PBEsol gives Si: silicon with 2 O added, structure d0cc43 an energy from the start of -0.39 eV. PBEsol gives HfO2: polar orthorhombic HfO2 with 1 F, 1 Si and 1 H added, and 1 Hf removed, in charge state +2, structure 4d2cbb an energy from the start of -0.64 eV. PBEsol gives SiC: 4H-SiC with 2 C and 1 O added, and 1 Si removed, structure 36131b an energy from the start of -5.00 eV. DFT-r2SCAN gives SiO2: α-quartz with 2 N and 1 O added, structure f19abd an energy from the start of -1.50 eV. PBEsol gives GaN: GaN with 2 Mg added, and 2 Ga and 1 N removed, in charge state −1, structure ea1c60 an energy from the start of -0.90 eV.